First-principles data

## CuAg4Ga2 (space group Cmmm)
r²SCAN results
plasma energy ħω_p: 6.51 eV
√⟨v_F²⟩: 9.90 ×10⁵ m/s
ρλ: 12.1 ×10⁻¹⁶ Ω m²
plasma frequency along the direction where it is lowest: 4.61 eV
highest plasma frequency ωp in any direction: 7.74 eV
resistivity–mean free path product along the best axis: 8.92 ×10⁻¹⁶ Ω m²

## Ca3Ag2Ge2 (space group Pbcm, orthorhombic)
r²SCAN results
plasma energy ħω_p: 1.08 eV
√⟨v_F²⟩: 2.66 ×10⁵ m/s
ρλ: 118 ×10⁻¹⁶ Ω m²
plasma frequency along the direction where it is lowest: 0.79 eV
highest plasma frequency ωp in any direction: 1.24 eV
resistivity–mean free path product along the best axis: 90.4 ×10⁻¹⁶ Ω m²

## YSc3Pt2 (space group Pmc21)
r²SCAN results
plasma energy ħω_p: 1.85 eV
√⟨v_F²⟩: 1.71 ×10⁵ m/s
ρλ: 26.8 ×10⁻¹⁶ Ω m²
plasma frequency along the direction where it is lowest: 1.52 eV
highest plasma frequency ωp in any direction: 2.14 eV
resistivity–mean free path product along the best axis: 20.3 ×10⁻¹⁶ Ω m²

## MgAg2ZnGa2 (space group P2_1/m, monoclinic)
r²SCAN results
plasma energy ħω_p: 4.55 eV
√⟨v_F²⟩: 7.75 ×10⁵ m/s
ρλ: 19.7 ×10⁻¹⁶ Ω m²
plasma frequency along the direction where it is lowest: 4.17 eV
highest plasma frequency ωp in any direction: 4.78 eV
resistivity–mean free path product along the best axis: 17.6 ×10⁻¹⁶ Ω m²

## Y4BiS2 (space group Cmcm)
r2SCAN+rVV10 results
plasma energy ħω_p: 2.16 eV
√⟨v_F²⟩: 3.84 ×10⁵ m/s
ρλ: 42.3 ×10⁻¹⁶ Ω m²
plasma frequency along the direction where it is lowest: 1.75 eV
highest plasma frequency ωp in any direction: 2.59 eV
resistivity–mean free path product along the best axis: 32.7 ×10⁻¹⁶ Ω m²

## V3WCr4 (space group P4/mmm, tetragonal)
r²SCAN results
plasma energy ħω_p: 5.06 eV
√⟨v_F²⟩: 4.07 ×10⁵ m/s
ρλ: 8.89 ×10⁻¹⁶ Ω m²
plasma frequency along the direction where it is lowest: 3.85 eV
highest plasma frequency ωp in any direction: 5.57 eV
resistivity–mean free path product along the best axis: 7.10 ×10⁻¹⁶ Ω m²

## La2Au3Al4Sn (space group P-4m2, tetragonal)
r²SCAN results
plasma energy ħω_p: 4.31 eV
√⟨v_F²⟩: 6.80 ×10⁵ m/s
ρλ: 18.7 ×10⁻¹⁶ Ω m²
plasma frequency along the direction where it is lowest: 2.70 eV
highest plasma frequency ωp in any direction: 4.93 eV
resistivity–mean free path product along the best axis: 14.7 ×10⁻¹⁶ Ω m²

## Mg4Pt2InGa (space group P-6m2)
r²SCAN results
plasma energy ħω_p: 5.41 eV
√⟨v_F²⟩: 8.40 ×10⁵ m/s
ρλ: 15.0 ×10⁻¹⁶ Ω m²
plasma frequency along the direction where it is lowest: 3.57 eV
highest plasma frequency ωp in any direction: 6.12 eV
resistivity–mean free path product along the best axis: 12.4 ×10⁻¹⁶ Ω m²

## TbFeC2 (space group Amm2, orthorhombic)
r²SCAN results
plasma energy ħω_p: 0.29 eV
√⟨v_F²⟩: 1.47 ×10⁵ m/s
ρλ: 949 ×10⁻¹⁶ Ω m²
plasma frequency along the direction where it is lowest: 0.18 eV
highest plasma frequency ωp in any direction: 0.35 eV
resistivity–mean free path product along the best axis: 726 ×10⁻¹⁶ Ω m²

## Sr2Cu3In (space group Fmmm, orthorhombic)
r²SCAN results
plasma energy ħω_p: 4.05 eV
√⟨v_F²⟩: 4.98 ×10⁵ m/s
ρλ: 17.7 ×10⁻¹⁶ Ω m²
plasma frequency along the direction where it is lowest: 2.30 eV
highest plasma frequency ωp in any direction: 4.71 eV
resistivity–mean free path product along the best axis: 13.5 ×10⁻¹⁶ Ω m²

## DyRh2Si2 (space group I4/mmm, tetragonal)
r²SCAN results
plasma energy ħω_p: 4.39 eV
√⟨v_F²⟩: 5.31 ×10⁵ m/s
ρλ: 15.3 ×10⁻¹⁶ Ω m²
plasma frequency along the direction where it is lowest: 3.81 eV
highest plasma frequency ωp in any direction: 5.37 eV
resistivity–mean free path product along the best axis: 10.9 ×10⁻¹⁶ Ω m²

## Ba4RhO (space group Cmcm, orthorhombic)
r²SCAN results
plasma energy ħω_p: 1.83 eV
√⟨v_F²⟩: 3.16 ×10⁵ m/s
ρλ: 49.4 ×10⁻¹⁶ Ω m²
plasma frequency along the direction where it is lowest: 0.89 eV
highest plasma frequency ωp in any direction: 2.29 eV
resistivity–mean free path product along the best axis: 31.0 ×10⁻¹⁶ Ω m²

## MnFeIr2 (space group P4/mmm)
r²SCAN results
plasma energy ħω_p: 4.50 eV
√⟨v_F²⟩: 5.01 ×10⁵ m/s
ρλ: 13.3 ×10⁻¹⁶ Ω m²
plasma frequency along the direction where it is lowest: 3.92 eV
highest plasma frequency ωp in any direction: 4.76 eV
resistivity–mean free path product along the best axis: 11.9 ×10⁻¹⁶ Ω m²

## BaVP (space group P4/nmm)
r2SCAN+rVV10 results
plasma energy ħω_p: 1.12 eV
√⟨v_F²⟩: 3.00 ×10⁵ m/s
ρλ: 125 ×10⁻¹⁶ Ω m²
plasma frequency along the direction where it is lowest: 0.77 eV
highest plasma frequency ωp in any direction: 1.25 eV
resistivity–mean free path product along the best axis: 100 ×10⁻¹⁶ Ω m²

## NiIrZn (space group C2/m, monoclinic)
r²SCAN results
plasma energy ħω_p: 3.96 eV
√⟨v_F²⟩: 3.67 ×10⁵ m/s
ρλ: 12.9 ×10⁻¹⁶ Ω m²
plasma frequency along the direction where it is lowest: 3.44 eV
highest plasma frequency ωp in any direction: 4.27 eV
resistivity–mean free path product along the best axis: 11.5 ×10⁻¹⁶ Ω m²

## MgPd6Au2 (space group P4_2/mnm, tetragonal)
r²SCAN results
plasma energy ħω_p: 4.39 eV
√⟨v_F²⟩: 3.85 ×10⁵ m/s
ρλ: 11.9 ×10⁻¹⁶ Ω m²
plasma frequency along the direction where it is lowest: 4.34 eV
highest plasma frequency ωp in any direction: 4.47 eV
resistivity–mean free path product along the best axis: 10.4 ×10⁻¹⁶ Ω m²

## NbNi4 (space group Imma, orthorhombic)
r²SCAN results
plasma energy ħω_p: 2.35 eV
√⟨v_F²⟩: 2.61 ×10⁵ m/s
ρλ: 29.2 ×10⁻¹⁶ Ω m²
plasma frequency along the direction where it is lowest: 1.53 eV
highest plasma frequency ωp in any direction: 2.78 eV
resistivity–mean free path product along the best axis: 21.1 ×10⁻¹⁶ Ω m²

## Ag2InSe2S (space group Cc, monoclinic)
r2SCAN+rVV10 results
plasma energy ħω_p: 2.27 eV
√⟨v_F²⟩: 3.12 ×10⁵ m/s
ρλ: 32.1 ×10⁻¹⁶ Ω m²
plasma frequency along the direction where it is lowest: 2.02 eV
highest plasma frequency ωp in any direction: 2.69 eV
resistivity–mean free path product along the best axis: 22.8 ×10⁻¹⁶ Ω m²

## SrRh (space group Pnma, orthorhombic)
r²SCAN results
plasma energy ħω_p: 1.94 eV
√⟨v_F²⟩: 3.05 ×10⁵ m/s
ρλ: 42.0 ×10⁻¹⁶ Ω m²
plasma frequency along the direction where it is lowest: 1.15 eV
highest plasma frequency ωp in any direction: 2.76 eV
resistivity–mean free path product along the best axis: 20.4 ×10⁻¹⁶ Ω m²

## HfZr2Co (space group Cmcm, orthorhombic)
r²SCAN results
plasma energy ħω_p: 1.87 eV
√⟨v_F²⟩: 1.86 ×10⁵ m/s
ρλ: 28.7 ×10⁻¹⁶ Ω m²
plasma frequency along the direction where it is lowest: 1.39 eV
highest plasma frequency ωp in any direction: 2.17 eV
resistivity–mean free path product along the best axis: 21.8 ×10⁻¹⁶ Ω m²

## LaAu2GaAl4 (space group P4/nmm)
r²SCAN results
plasma energy ħω_p: 4.66 eV
√⟨v_F²⟩: 8.56 ×10⁵ m/s
ρλ: 20.9 ×10⁻¹⁶ Ω m²
plasma frequency along the direction where it is lowest: 2.95 eV
highest plasma frequency ωp in any direction: 5.31 eV
resistivity–mean free path product along the best axis: 16.6 ×10⁻¹⁶ Ω m²

## V6WRu (space group Amm2, orthorhombic)
r²SCAN results
plasma energy ħω_p: 5.50 eV
√⟨v_F²⟩: 3.93 ×10⁵ m/s
ρλ: 7.28 ×10⁻¹⁶ Ω m²
plasma frequency along the direction where it is lowest: 4.99 eV
highest plasma frequency ωp in any direction: 6.30 eV
resistivity–mean free path product along the best axis: 5.83 ×10⁻¹⁶ Ω m²

## CoNi4Cu (space group P4/mmm, tetragonal)
r²SCAN results
plasma energy ħω_p: 6.48 eV
√⟨v_F²⟩: 3.76 ×10⁵ m/s
ρλ: 6.04 ×10⁻¹⁶ Ω m²
plasma frequency along the direction where it is lowest: 6.39 eV
highest plasma frequency ωp in any direction: 6.52 eV
resistivity–mean free path product along the best axis: 5.64 ×10⁻¹⁶ Ω m²

## LaPd2Bi (space group Pmmn, orthorhombic)
r²SCAN results
plasma energy ħω_p: 2.89 eV
√⟨v_F²⟩: 6.14 ×10⁵ m/s
ρλ: 38.4 ×10⁻¹⁶ Ω m²
plasma frequency along the direction where it is lowest: 1.90 eV
highest plasma frequency ωp in any direction: 3.38 eV
resistivity–mean free path product along the best axis: 28.3 ×10⁻¹⁶ Ω m²